{"compound": "C2S2Ta3(0001) surface", "space_group": "No. 164", "method": "the study of adsorption in HSE06 (starting from r2SCAN's structures)", "energy of hydrogen adsorption with the Heyd–Scuseria–Ernzerhof (HSE06) functional [eV]": 0.38}
{"compound": "zirconium aluminum silicide (Zr2AlSi3)", "space_group": "No. 38", "system": "(001) facet", "method": "the study of adsorption in HSE06 (starting from r2SCAN's structures)", "remark": "on one of two sides that nearly tie", "energy of hydrogen adsorption with the Heyd–Scuseria–Ernzerhof (HSE06) functional [eV]": 0.03}
{"compound": "nickel copper phosphide (NiCu8P3)", "space_group": "No. 173", "system": "(0001) facet", "method": "the study of adsorption in HSE06 (starting from r2SCAN's structures)", "energy of hydrogen adsorption with the Heyd–Scuseria–Ernzerhof (HSE06) functional [eV]": 0.00}
{"compound": "Ti2ON", "space_group": "P63/mmc", "system": "(0001) surface", "method": "the study of adsorption in HSE06 (starting from r2SCAN's structures)", "energy of hydrogen adsorption with the Heyd–Scuseria–Ernzerhof (HSE06) functional [eV]": -1.29}
{"compound": "thiospinel CuIr2S4(100) surface", "method": "the study of adsorption in HSE06 (starting from r2SCAN+rVV10's structures)", "energy of hydrogen adsorption with the Heyd–Scuseria–Ernzerhof (HSE06) functional [eV]": -1.11}
{"compound": "scandium rhodium sulfide (Sc3RhS6)", "space_group": "No. 43", "system": "(100) facet, slab: large", "method": "the study of adsorption in HSE06 (starting from r2SCAN+rVV10's structures)", "energy of hydrogen adsorption with the Heyd–Scuseria–Ernzerhof (HSE06) functional [eV]": -0.07}
{"compound": "strontium technetium oxide (Sr4TcO6)", "space_group": "No. 167", "system": "(11-20) facet, slab: large", "method": "the study of adsorption in HSE06 (starting from r2SCAN's structures)", "energy of hydrogen adsorption with the Heyd–Scuseria–Ernzerhof (HSE06) functional [eV]": 0.09}
{"compound": "lutetium tantalum carbide (LuTa2C3)", "space_group": "No. 71", "system": "(001) facet", "method": "the study of adsorption in HSE06 (starting from r2SCAN's structures)", "energy of hydrogen adsorption with the Heyd–Scuseria–Ernzerhof (HSE06) functional [eV]": -0.30}
{"compound": "CaTbPd2P2", "space_group": "P63/mmc", "system": "(0001) surface", "method": "the study of adsorption in HSE06 (starting from r2SCAN's structures)", "energy of hydrogen adsorption with the Heyd–Scuseria–Ernzerhof (HSE06) functional [eV]": -0.55, "E_ads of CO (HSE06) [eV]": -0.47, "difference in adsorption energy (H minus CO) at the HSE06 level [eV]": -0.07}
{"compound": "CuGe4P2PdS2Zr4(001) surface", "space_group": "No. 115", "method": "the study of adsorption in HSE06 (starting from r2SCAN's structures)", "energy of hydrogen adsorption with the Heyd–Scuseria–Ernzerhof (HSE06) functional [eV]": 0.96, "E_ads of CO (HSE06) [eV]": -0.39, "difference in adsorption energy (H minus CO) at the HSE06 level [eV]": 1.34}
{"compound": "BiCo2S2Sb(001) surface", "space_group": "No. 4", "method": "the study of adsorption in HSE06 (starting from r2SCAN+rVV10's structures)", "energy of hydrogen adsorption with the Heyd–Scuseria–Ernzerhof (HSE06) functional [eV]": -0.94}
{"compound": "Ba21F12OS8Se6(2-1-14) surface", "space_group": "No. 162", "method": "the study of adsorption in HSE06 (starting from r2SCAN's structures)", "remark": "at this coverage", "energy of hydrogen adsorption with the Heyd–Scuseria–Ernzerhof (HSE06) functional [eV]": 0.11}